Computed values

PBEsol predicts that hexagonal Zn3Si [P63/mmc, no. 194] has a ΔEf of 0.2 eV atom⁻¹.

PET-MAD-S 1.6 (machine-learned potential) predicts that tetragonal Sc2P [P4/nmm, no. 129] has a ΔEf of -1.1 eV atom⁻¹.

HSE06 predicts that tetragonal BeCuAgSnTe4 [I-4, no. 82] has a ΔEf of -0.3 eV atom⁻¹.

LAK predicts that monoclinic GaAlB2N4 [Pm, no. 6] has a ΔEf of -0.9 eV atom⁻¹.

optB86b-vdW predicts that tetragonal Zn2BC2 [I4/mmm, no. 139] has a ΔEf of 0.7 eV atom⁻¹.

SevenNet-l3i5 (machine-learned potential) gives tetragonal Ca2Y6Ga3Si [I4mm, no. 107] (remark: doubtful: it relaxed to a cell whose proportions differ from the given one's by over 8%) a ΔEf of -0.4 eV atom⁻¹.

r2SCAN gives trigonal BaIrSiO6 [P312, no. 149] a ΔEf of -2.0 eV atom⁻¹.

r²SCAN+rVV10 gives trigonal Zr2S3Te [P3m1, no. 156] a ΔEf of -1.7 eV atom⁻¹.

SevenNet-0 (machine-learned potential) gives Rb2HOCl [P21/m] a ΔEf of -1.6 eV atom⁻¹.

MACE-MPA-0 (machine-learned potential) predicts that orthorhombic Zr4TeS3 [Pmm2, no. 25] has a ΔEf of -1.3 eV atom⁻¹.

r2SCAN gives orthorhombic In2Ga2P3Sb [Amm2, no. 38] a ΔEf of -0.3 eV atom⁻¹.

r2SCAN gives tetragonal CaAuZn2Sn [I4mm, no. 107] a ΔEf of -0.4 eV atom⁻¹.

PET-MAD-S 1.6 (machine-learned potential) gives monoclinic BeZn5S4Te2 [Cm, no. 8] a ΔEf of -0.8 eV atom⁻¹.

LDA gives rhombohedral Fe2Pd2Al [R-3m, no. 166] (remark: doubtful: it includes the strain energy of another functional's geometry) a ΔEf of -0.2 eV atom⁻¹.

WC gives orthorhombic indium orthoarsenate (InAsO4) [Cmcm, no. 63] a ΔEf of -1.3 eV atom⁻¹. When InAsO4 (phase not stated) is measured, the formation enthalpy is -233.8 kcal/mol (298 K).

LDA predicts that wulfenite (PbMoO4) [I41/a] (remark: doubtful: it includes the strain energy of another functional's geometry) has a ΔEf of -2.1 eV atom⁻¹. Measurements on it find a formation enthalpy of -1051.9 kJ/mol (wulfenite, 298.15 K).

HSE06 predicts that Ta2MoW3 [Cmmm] has a ΔEf of -0.1 eV atom⁻¹.

r2SCAN gives tetragonal LaRu2Si2N [I4/mmm, no. 139] a ΔEf of -1.0 eV atom⁻¹.

HSE06 gives In3AlSb3As [Pmm2] a ΔEf of -0.3 eV atom⁻¹.

PBEsol gives tetragonal Au2ZnGeTe4 [I-42m, no. 121] a ΔEf of -0.1 eV atom⁻¹.

WC predicts that tetragonal LaYCu2O2Te2 [P4mm, no. 99] (remark: doubtful: it includes the strain energy of another functional's geometry) has a ΔEf of -1.9 eV atom⁻¹.

r2SCAN predicts that NaTaN2 [I-42d] has a ΔEf of -1.1 eV atom⁻¹.

MS-B86bl predicts that Al4As3Sb [R3m] has a ΔEf of -0.4 eV atom⁻¹.

HSE06 predicts that orthorhombic Fr2PdPtO4 [Amm2, no. 38] has a ΔEf of -0.8 eV atom⁻¹.